DFT-HSE06 gives oxygen vacancy in amorphous In2O3 (averaged across sites) (remark: a learned potential made the glass; not checked against measurements) a lowest single-hop barrier (charge +2, the vacancy moves) of 0.61 eV. DFT-r2SCAN predicts that the hcp Ru(0001) / 3 atomic planes of Ta-terminated rock-salt TaN(111) / CsCl-type RuAl(110) junction (layers named in order from the bottom, domain matching 21:16:11 in surface cells, strain within 2.7%, close-packed rows offset in azimuth by 11° then 11° relative to the preceding layer) (remark: an idealized interface) has a net Bader charge per area of the lower Ru of -5.9 e/nm², a net Bader charge per area of the TaN of 9.6 e/nm² and a net Bader charge per area of the upper RuAl of -3.7 e/nm². r²SCAN+rVV10 predicts that Cr(CO)6 adsorbed on Ir(111), with a quarter layer of O in fcc hollows (2×2) (coverage 0.98 per nm², reacted: split into CrC4O4 (on Ir), CO2 (with O from the surface, unbound) and CO (on Ir), 2 Cr-C bonds opened) (remark: not checked against measurements; other products may be lower) has a reactive adsorption energy from the gas (negative if exothermic) of -3.10 eV. ωB97X-D3(BJ) gives gaseous Ti(NH2)⁺ (triplet, cation of: amidotitanium) a Ti-N distance of 1.872 Å. transition-state theory on r²SCAN+rVV10 predicts that the reaction Ru(tmm)(CO)3 → Ru(tmm)(CO)3* (between the inhibitors; Ru(tmm)(CO)3 = tricarbonyl(trimethylenemethane)ruthenium) at a full inhibitor layer of (dimethylamino)trimethylsilane (bound by SiMe3(NMe2) → SiC5H14N* + ½ H2; 2.0 per nm²) on bare Mo(110) (1.54 nm² cell, gas at 10 Pa) (remark: not checked against measurements; from a constrained structure, not a true saddle; its electronic state is in doubt; the inhibitors move aside, over an unknown barrier; the top may be a constrained point on the way into the layer; with estimated vibrations) has a Arrhenius activation energy of the reaction from the adsorbed state (250 °C) of 0.38 eV, a log10 of the prefactor of the reaction from the adsorbed state in s⁻¹ (250 °C) of 11.6 and a log10 of the rate constant of the reaction from the adsorbed state in s⁻¹ (250 °C) of 7.9. RPBE//rev-vdW-DF2 predicts that the dissociation step *Ru(C2H5)F4 → *RuF4 + *C2H5 on the (0001) facet of Ru (remark: the saddle has no imaginary mode on a rigid slab; further bonds break past the saddle) has an activation barrier from the adsorbed reactant of 0.55 eV. DFT-r2SCAN gives GaN in P63mc (wurtzite structure, in shear on (11-22) along [-1-123], other stresses relaxed) a true shear stress (at 1.4% shear strain) of 1.76 GPa, a true shear stress (at 3.5% shear strain) of 4.42 GPa, a true shear stress (at 7% shear strain) of 8.61 GPa, a true shear stress (at 10.5% shear strain) of 12.3 GPa, a true shear stress (at 14% shear strain) of 15.6 GPa and a true shear stress (at 17.5% shear strain) of 18.2 GPa. r²SCAN+rVV10 predicts that MeOH adsorbed on Si(100)-(2×1), with one F on each dimer atom (coverage 0.85 × 10¹⁴ cm⁻², molecular state) (remark: not checked against measurements) has an adsorption energy (negative if bound) of -0.59 eV.